First-principles data

We ran harmonic transition-state theory on r²SCAN+rVV10//rev-vdW-DF2 on CH2CHCH(a) → CH2CCH(a) + H(a) on the Al-terminated (10-11) face of Ni2Al3 (remark: the same calculation in rev-vdW-DF2 missed its lab check on barriers) and found that its log10 k_f(200 °C) in s⁻¹ is 2.2, its log10 k_f(300 °C) in s⁻¹ is 4.1, its log10 k_f(400 °C) in s⁻¹ is 5.4 and its log10 of the site-normalized backward rate constant in s⁻¹ at unit coverages, 300 °C is 1.3. When the etch step (*Si)3SiCl + H2O(g) → (*Si)2SiCl(OH) + *SiH (H2O breaking the Si-Si back bond) on Cl-Si(111) surface with each top Si atom singly terminated (A_cell = 1.15 nm²) is calculated with r²SCAN+rVV10, the product Si-O bond length (new bond) is 1.66 Å and the product Si-H bond length (new bond) is 1.51 Å. When the band of the symmetric C-H stretch of CH3 bonded to N (4 modes per cell) at the reacting site after the step Hf-O-H* + SiH(NMe2)3 → Hf-O-SiH(NMe2)2* + HNMe2 (earlier: HfCl4 binds at O-H and loses Cl as HCl, then H2O replaces the grafted group's Cl with OH, releasing HCl (three times)) on hydroxylated (101) face of α-cristobalite SiO2 with 4.9 OH nm⁻² present as single silanols (1.6 nm² per periodic cell) is calculated with PBEsol (remark: not checked against measurements; the product may have lower forms; rough, from few k-points), the per-cell infrared absorption intensity summed over x and y in the surface plane is 200 km/mol. We ran HSE06-D3//r²SCAN+rVV10 on HI adsorbed on the clean m-ZrO2(-111) surface (coverage 0.75 per nm², reacted: split into I (on Zr) and H (on O), 1 I-H bond opened) (remark: not checked against measurements; other products may be lower) and found that its reactive chemisorption energy, gas-phase reference (negative = exothermic) is -2.42 eV. When the point defect K_Al in V2AlC (vanadium aluminium carbide) in P63/mmc, no. 194 is calculated with r2SCAN (remark: not checked against measurements), the solution energy of K relative to bulk K and bulk Al is 6.22 eV. When the point defect C_O in HfO2 (hafnium(IV) oxide) in Pca21, no. 29 (4-fold Hf-coordinated O site, mean distance 2.18 Å, total magnetic moment 0 μB for q = +2 and 1 μB for q = +1, metastable configuration for q = +1) is calculated with HSE06 (remark: it has rearranged away from the named sites; such values missed their lab check), the structural relaxation energy of the q = +2 state from the atomic positions of the q = +1 state is 1.18 eV, the Huang–Rhys factor on the q = +2 potential energy surface, starting from the q = +1 structure is 40, the effective phonon energy ħΩ in charge state +2, along the +2/+1 configuration coordinate is 25 meV, the structural relaxation energy of the q = +1 state from the atomic positions of the q = +2 state is 1.10 eV, the Huang–Rhys factor on the q = +1 potential energy surface, starting from the q = +2 structure is 36 and the effective phonon energy ħΩ in charge state +1, along the +2/+1 configuration coordinate is 25 meV. When an O atom (neighbours Ga at 1.82 Å (which has 3 O), Ga at 1.84 Å (4 O); 2.78 Å from the defect) at an O vacancy (charge 0; the missing O was bonded to 1 In and 2 Ga; nearest metals Ga at 1.6 Å, Ga at 1.7 Å, In at 2.0 Å, Ga at 3.0 Å and Ga at 3.3 Å) in amorphous In-Ga-Zn-O (In:Ga:Zn = 1:4:1) (spectrum broadened by 1 eV, photon energies calibrated using the experimental ZnO peak) is calculated with r²SCAN with half a core hole (remark: not checked against measurements; a learned potential made the glass), the oxygen K-edge photoabsorption cross section at peak 1 of 4 is 0.64 Mb, the O K-edge XAS intensity at the top of peak 2 of 4 (as a cross section) is 1.28 Mb, the O K-edge absorption cross section at the 3rd of 4 peaks is 0.68 Mb and the cross section at the 4th of 4 maxima in the O K-edge XANES is 0.44 Mb. We ran transition-state theory on r²SCAN+rVV10 on a single Mg adatom on Ta(110) (remark: this method missed its lab check on barriers) and found that its surface-diffusion hop rate per path, lowest-barrier direction, 25 °C is 4.5e+10 s⁻¹.